monoclinic MnIr<sub>2</sub> (Cm, #8) by r2SCAN meta-GGA => photon-energy span of the hyperbolic band 0.00 eV, chroma C* 2, lightness in CIE L*a*b* colour space 84, a* 0.00, colour coordinate b* 2, minimum plasma energy over polarizations 2.05 eV
tetragonal BiSc(PO<sub>4</sub>)<sub>2</sub> (I-4m2, #119) by HSE06 hybrid DFT => formation energy -2.45 eV/atom
orthorhombic CaAl<sub>2</sub>Se<sub>4</sub> (Cccm, #66) by r²SCAN+rVV10 => shear modulus G 23 GPa, elastic modulus (E) 58 GPa
CaScO(BO3) (Pnma), (110) surface by r2SCAN meta-GGA => surface energy per unit area 0.89 J m-2
trigonal Li<sub>7</sub>In<sub>2</sub> (P-3m1, #164) by phonons alone in r²SCAN, at 300 K => electron λ<sub>mfp</sub> (300 K, r2SCAN) 5.8 nm
Ba3(BO3)As (P63/mmc) by r2SCAN meta-GGA => D<sub>calc</sub> 4.91 g cm⁻³, energy above the lowest-energy combination of other phases -42 meV per atom, E<sub>coh</sub> per atom 5.48 eV/atom
trigonal ScHf<sub>2</sub>N<sub>3</sub> (P-3m1, #164) by r²SCAN+rVV10 => mean atomic volume 11.4 Å3/atom
LiEuSn (Pnma) by r2SCAN meta-GGA => formation energy -0.63 eV/atom